ThPtGa (space group P-62m, no. 189); r²SCAN; volume-normalized absorption cross section of a small nanosphere in water (400–700 nm) 14 μm²/μm³; volume-normalized absorption cross section of a small nanosphere in water (700–1350 nm) 3.5 μm²/μm³
AgHf4S8 (space group F-43m, no. 216); r²SCAN; volume-normalized absorption cross section of a small nanosphere in water (400–700 nm) 5.1 μm²/μm³; volume-normalized absorption cross section of a small nanosphere in water (700–1350 nm) 2.4 μm²/μm³
Sc2AsS (space group P63/mmc, no. 194); r²SCAN; volume-normalized absorption cross section of a small nanosphere in water (400–700 nm) 14 μm²/μm³; volume-normalized absorption cross section of a small nanosphere in water (700–1350 nm) 14 μm²/μm³
ZrTiCo4 (space group F-43m); r²SCAN; volume-normalized absorption cross section of a small nanosphere in water (400–700 nm) 11 μm²/μm³; volume-normalized absorption cross section of a small nanosphere in water (700–1350 nm) 3.6 μm²/μm³
HfTiBiP (space group P-3m1, no. 164); r²SCAN; volume-normalized absorption cross section of a small nanosphere in water (400–700 nm) 12 μm²/μm³; volume-normalized absorption cross section of a small nanosphere in water (700–1350 nm) 5.2 μm²/μm³
KCeCu2P2 (space group P-3m1); r²SCAN; volume-normalized absorption cross section of a small nanosphere in water (400–700 nm) 11 μm²/μm³; volume-normalized absorption cross section of a small nanosphere in water (700–1350 nm) 1.8 μm²/μm³
La2YZrAs4 (space group P2/m); r2SCAN+rVV10; volume-normalized absorption cross section of a small nanosphere in water (400–700 nm) 12 μm²/μm³; volume-normalized absorption cross section of a small nanosphere in water (700–1350 nm) 4.9 μm²/μm³
Co7Zn (space group Fm-3m, no. 225); r²SCAN; volume-normalized absorption cross section of a small nanosphere in water (400–700 nm) 17 μm²/μm³; volume-normalized absorption cross section of a small nanosphere in water (700–1350 nm) 3.6 μm²/μm³